r2SCAN+rVV10 run on a free-standing (101) film of 5 cation layers cut from tetragonal (P42/nmc) ZrO2, indexed on a 3.6 × 3.6 × 5.2 Å cell, with 4 × (O replaced by NH) on each face per 45 Å² cell (remark: not checked against measurements) finished: average bond distance in metal layer 1 counting inward from the surface (mean of top and bottom) = 2.183 Å, average bond distance in metal layer 2 counting inward from the surface (mean of top and bottom) = 2.167 Å, average bond distance in metal layer 3 counting inward from the surface (mean of top and bottom) = 2.166 Å
r2SCAN+rVV10 run on free-standing HfO₂ slab (parent phase: tetragonal P42/nmc, orientation: (101), cation layers: 3), 4 O removed from each face of the 45 Å² slab cell with 2 F added for each one, indexed using cell edges of 3.6, 3.6 and 5.2 Å (remark: not checked against measurements; it may have no barrier to the lower form; only metastable) finished: average bond distance in metal layer 1 counting inward from the surface (mean of top and bottom) = 2.077 Å, average bond distance in metal layer 2 counting inward from the surface (mean of top and bottom) = 2.168 Å
r2SCAN+rVV10 run on freestanding (101)-oriented Hf₀.₅Zr₀.₅O₂ thin film 8 cation layers thick, cut from the ferroelectric orthorhombic Pca2_1 phase, polarization along the c axis, alternating Hf/Zr layers, coverage of 4 H₂O per 37 Å² on each surface (remark: not checked against measurements; it may have no barrier to the lower form; only metastable) finished: ⟨d_bond⟩ in cation layer 1 from the P+ face = 2.118 Å, ⟨d_bond⟩ in cation layer 2 from the P+ face = 2.128 Å, ⟨d_bond⟩ in cation layer 3 from the P+ face = 2.132 Å, ⟨d_bond⟩ in cation layer 4 from the P+ face = 2.124 Å, ⟨d_bond⟩ in cation layer 5 from the P+ face = 2.129 Å, ⟨d_bond⟩ in cation layer 6 from the P+ face = 2.126 Å